DFT results

Crystal & Symmetry & System & Theory & Remark & Result \\
\hline
Ca$_2$MnI$_6$ & No. 148 & 2D sheet, layer count 2 & rVV10 & - & energy of cleavage 0.26 J m⁻² \\
Sb$_2$SnTe$_4$Se & No. 1 & - & r2SCAN+D3(BJ) & doubtful & m$_h$* (harmonic average over directions) 0.369 mₑ \\
Ni5Ag3 & Cmmm & - & vdW-DF-C09 & - & magnetic moment per atom 0.26 μB per atom \\
Mg$_3$CdHf$_4$Pt$_6$ & No. 6 & - & r²SCAN & - & ΔE$_{mix}$ vs. R3m Mg$_2$Hf$_2$Pt$_3$ and R3m Cd$_2$Hf$_2$Pt$_3$ 7.153 meV atom⁻¹ \\
Ba3NbFe2O9 & P-3m1 & Rh substituting for Fe, 1 in 4 & r²SCAN & - & ΔE$_{sub}$ 1.54 eV \\
Co3In2O8 & C2/m & (110) surface, 14.8 Å film & PBEsol & - & magnetic moment per atom 0.18 μB per atom \\
Sr$_2$MnNi$_3$Ge$_4$ & No. 21 & - & PBEsol & doubtful: it relaxed to a cell whose proportions differ from the given one's by over 8% & DOS near E$_F$ (about ±0.4 eV) 0.621 states/eV per atom; spin polarisation near the Fermi level -0.13 %; maximum spin magnetic moment on a single atom 2.775 Bohr magnetons \\
LaIrZn & P-6m2 & (11-20) surface, 4.3 Å film & GAM & doubtful & DOS near E$_F$ (about ±0.2 eV) 0.491 states/eV per atom \\
L12 TiAl3 & Pm-3m & Cu substituting for Ti, 1 in 8 & PBEsol & - & ΔE$_{sub}$ 1.56 eV \\
La$_2$GeI$_2$ & No. 166 & substitutional phosphorus on the germanium site, on 1 of 7 sublattice sites & r2SCAN-L & doubtful & total magnetization of the cell 0.373 Bohr magnetons; maximum spin magnetic moment on a single atom 0.011 Bohr magnetons \\
Ba4GeBr4 & C2/m & neutral Ba vacancy (next to 5 Br and 1 Ge), 27-atom cell & HSE06 & doubtful: the moment doesn't fit the electron count, so bands are partly filled on this k-mesh & calculated max. energy gap near E$_F$ 0.507 eV; calculated HOMO-LUMO gap 0.000 eV; total magnetization of the cell 1 Bohr magnetons; maximum spin magnetic moment on a single atom 0.528 Bohr magnetons \\
CdPSe$_2$S & - & substitutional bromine on the selenium site in a sheet, on 1 of 12 sublattice sites & r²SCAN & doubtful & workfunction 5.45 eV \\
YAgAl$_4$Ge$_2$ & No. 166 & (10-10) face, 6.1 Å thick film & PBEsol & - & workfunction 4.11 eV \\
tetragonal InTe & I4/mcm & P substituting for Te, 1 in 16 & PET-OMat-S (machine-learned potential) & - & ΔE$_{sub}$ 1.28 eV \\
U$_2$RhC$_2$ & No. 139 & (001) face, 6.2 Å thick film & PBEsol & - & workfunction 3.13 eV \\
TiSi3C4 & Amm2 & neutral Li interstitial, 64-atom cell, from the pure elements & r²SCAN & - & ΔE$_f$ 1.07 eV \\
W$_3$Ru$_3$Pt$_2$ & No. 47 & neutral antisite platinum on the tungsten sublattice (next to 4 Pt, 4 Ru and 4 W), 32-atom simulation cell, with respect to the elemental phases & r²SCAN & - & ΔE$_f$ -0.16 eV \\
TaPd8 & I4/mmm & (100) surface, 16.5 Å film & v2-sregTM & - & DOS near E$_F$ (about ±0.2 eV) 0.881 states/eV per atom \\
Ba$_5$Co$_5$O$_{14}$ & No. 164 & - & LDA+U & - & maximum spin magnetic moment on a single atom 2.960 Bohr magnetons \\
Ta$_5$Mo$_4$ & No. 139 & (100) face, 14.5 Å thick film & PBEsol & - & γ$_{surf}$ 3.71 J m⁻² \\
LaZrGe & No. 129 & neutral native zirconium interstitial, 24-atom simulation cell, with respect to the elemental phases & HSE06 & doubtful: it includes the strain energy of another functional's geometry & ΔE$_f$ 2.57 eV \\
In2Ga3As2Sb3 & Imm2 & (100) surface, 6.5 Å film & HISS & - & conduction band minimum below the vacuum level 4.52 eV \\
TiSn4Se10 & - & sheet & HSE06 & - & conduction band minimum below the vacuum level 5.53 eV \\
Mg$_3$FeAl$_9$Si$_5$ & No. 189 & substitutional zinc on the aluminum site (3-fold site), on 1 of 18 sublattice sites & PET-OMat-S (machine-learned potential) & - & ΔE$_{sub}$ 0.38 eV \\